Computed values

compound & space group & case & method & remark & E$_{surf}$ [J/m2] \\
\hline
(01-15) Au$_{31}$KS$_{16}$ surface & R-3m, rhombohedral & - & DFT (r2SCAN) & may be polar & 0.47 \\
(110) InHg$_{12}$Cs$_{12}$Sb$_{11}$Se$_{36}$ surface & Cm, monoclinic & - & DFT (r2SCAN) & perhaps lowered by a distortion & 0.20 \\
(001) HfZn$_2$O$_4$ surface & P4$_1$22, tetragonal & - & DFT (r2SCAN) & - & 1.21 \\
(20-1) InBi$_3$S$_6$ surface & P2$_1$/m, monoclinic & - & DFT (r2SCAN) & perhaps lowered by a distortion & 0.15 \\
(110) indium niobate surface & C2/m, monoclinic & - & DFT (r2SCAN) & - & 0.76 \\
(120) CdCs$_2$Te$_2$ surface & Ibam, orthorhombic & - & DFT (r2SCAN) & - & 0.16 \\
(0001) Bi$_3$AsTe$_3$ surface & R3m, rhombohedral & - & r²SCAN+rVV10 & - & 0.25 \\
(210) CoMoB surface & Pnma, orthorhombic & spin-paired calculation & DFT (r2SCAN) & - & 3.26 \\
(001) MnP-type iron arsenide surface & - & - & DFT (r2SCAN) & - & 1.26 \\
(001) CoLu$_3$C$_4$ surface & Immm, orthorhombic & - & DFT (r2SCAN) & - & 1.74 \\
(20-1) Ho$_2$CaTe$_2$Se$_2$ surface & P2/m, monoclinic & - & r²SCAN+rVV10 & - & 0.68 \\
Rb2MoO4 & C2/m & (001) surface & r²SCAN+rVV10 & - & 0.28 \\
(10-13) PdCaTeO$_6$ surface & P-31c, trigonal & - & DFT (r2SCAN) & may be polar & 1.32 \\
(311) ordered InAs$_{0.875}$P$_{0.125}$ surface & F-43m, cubic & - & r²SCAN+rVV10 & - & 0.86 \\
(011) IrP$_3$O$_9$ surface & P-1, triclinic & - & DFT (r2SCAN) & - & 1.05 \\
(0001) eitelite Na$_2$MgC$_2$O$_6$ surface & - & - & DFT (r2SCAN) & - & 0.34 \\
(30-31) Cu$_3$Pd$_2$Ca surface & P6/mmm, hexagonal & - & DFT (r2SCAN) & - & 1.41 \\
(10-12) CuAg$_3$La$_{12}$Ge$_4$S$_{28}$ surface & P3, trigonal & - & DFT (r2SCAN) & may be polar & 0.74 \\
(10-1) SrGa(HAsO$_4$)(AsO$_4$)·2H$_2$O surface & P2$_1$, monoclinic & - & r²SCAN+rVV10 & - & 0.72 \\
(100) TaAlSrO$_5$ surface & C2/c, monoclinic & - & DFT (r2SCAN) & - & 1.15 \\
(01-13) Al$_4$ThC$_4$ surface & P-3m1, trigonal & - & DFT (r2SCAN) & - & 1.49 \\
Y3Ni2Al9 & Immm & (130) surface, no spin & DFT (r2SCAN) & perhaps lowered by a distortion & 1.40 \\
ZrRh2Si2 & I4/mmm & (116) surface & DFT (r2SCAN) & - & 1.96 \\
(301) Pd$_8$Np surface & I4/mmm, tetragonal & - & DFT (r2SCAN) & - & 1.42 \\
(011) Mo$_2$AgTmO$_8$ surface & P2/c, monoclinic & - & DFT (r2SCAN) & perhaps lowered by a distortion & 0.43 \\
(111) CoAg$_{18}$N$_6$Se$_5$O$_{18}$ surface & P3, trigonal & - & DFT (r2SCAN) & - & 0.49 \\
(310) Al$_8$Fe$_4$Zr surface & I4/mmm, tetragonal & - & DFT (r2SCAN) & - & 2.04 \\
Pb2CdTeO6 & P21/c & (11-2) surface & r²SCAN+rVV10 & perhaps lowered by a distortion & 0.88 \\
(101) Sn$_2$CuLa$_3$ surface & Pnma, orthorhombic & - & DFT-PBEsol & - & 0.81 \\
(100) Hf$_4$CaSr$_3$O$_{12}$ surface & Pm, monoclinic & - & DFT (r2SCAN) & - & 1.43 \\
(130) zirconium digermanide surface & Cmcm, orthorhombic & - & r²SCAN+rVV10 & - & 1.53 \\
(001) Pt$_8$YP$_2$ surface & C2/m, monoclinic & - & DFT (r2SCAN) & - & 1.16 \\